Simulation summary

Calculations on C3 Ga5 N1 in P63mc, hexagonal with r2SCAN meta-GGA yield an average volume per atom of 12.2 Å^3/atom.

Calculations on Cu2 Hf1 Rh4 Zr5 in I4mm, tetragonal with DFT (PBEsol) yield an average volume per atom of 17.0 Å^3/atom.

Calculations on Ca1 Ga2 Mg1 in Fm-3m, cubic with SevenNet-l3i5 (machine-learned potential) yield an average volume per atom of 21.3 Å^3/atom.

With DFT (PBEsol), we obtain for Nb4Ni4SiGe3 in I4mm (+1.5% uniaxial strain along [110]) an average volume per atom of 13.9 Å^3/atom.

Calculations on Be1 Li2 S2 in Ibam, orthorhombic with r2SCAN meta-GGA yield an average volume per atom of 14.8 Å^3/atom.

With DFT (PBEsol), we obtain for Ca3 Mg1 O4 in Cmmm, orthorhombic (ε_[001] = -1.6%, uniaxial) an average volume per atom of 12.4 Å^3/atom.

With HSE06 hybrid DFT, we obtain for In5Ga2Sb5As2 in R3m (at 3 GPa) an average volume per atom of 29.9 Å^3/atom.

With HISS, we obtain for HfNiRhIn in F-43m an average volume per atom of 15.9 Å^3/atom.

With DFT-LDA, we obtain for Mg2 Ni3 W1 in P4/mmm, tetragonal an average volume per atom of 12.9 Å^3/atom.

Calculations on Nb2TaRh in P4/mmm with HSE06 hybrid DFT yield an average volume per atom of 16.8 Å^3/atom.

With r2SCAN meta-GGA, we obtain for Ca2 Mg6 Sb6 Sr1 in P-31m, trigonal an average volume per atom of 29.2 Å^3/atom.

With r2SCAN meta-GGA, we obtain for Ag1 Cd2 Ga1 Te4 in I-42m, tetragonal an average volume per atom of 32.9 Å^3/atom.